First-principles data

α-cristobalite SiO2(101) with 4.9 single silanols per nm², band of the Si-O stretch of OH bonded to Hf and Si (one mode per cell) at the reacting site after the step Hf-O-H* + TiCl4 → Hf-O-TiCl3* + HCl (earlier: HfCl4 binds at O-H and loses Cl as HCl, then H2O replaces the grafted group's Cl with OH, releasing HCl (three times)), 1.6 nm² cell / r2SCAN+rVV10 (remark: such values missed their lab check in r2SCAN+rVV10; the product may have lower forms; less sure, as it couples to atoms that were held) / harmonic wavenumber: 819 cm-1 / harmonic wavenumber with D in place of H: 792 cm-1